Sc2Ni2Si in Immm, (100) surface, 3.9 Å film by r²SCAN => work function 3.78 eV
Zr3CoGe2(100) surface in Pnma, #62, film 10.6 angstroms in thickness by r²SCAN => work function 4.01 eV